Within r2SCAN, substitutional Mn at the Al site of the Σ5 (310)[001] symmetric tilt grain boundary in CsCl-type RuAl (substituted for the most compressed Al atom, one solute atom per 0.84 nm² of grain boundary) (remark: not checked against measurements) is found to have a segregation energy from a substitutional site in bulk RuAl (negative if bound) of 0.44 eV.